Computed values

| formula | symmetry | case | method | density of states within about 0.4 eV of the Fermi energy [states/eV per atom] | degree of spin polarisation around E<sub>F</sub> [%] | cell spin magnetic moment [μB] | maximum spin magnetic moment on a single atom [μB] |
|---|---|---|---|---|---|---|---|
| rhombohedral Mn<sub>3</sub>GeC | R-3m | substitutional aluminum on the germanium site (Al<sub>Ge</sub>), on 1 of 7 sublattice sites | GGA-PBEsol | 0.755 | -26.56 | 20.35 | 0.938 |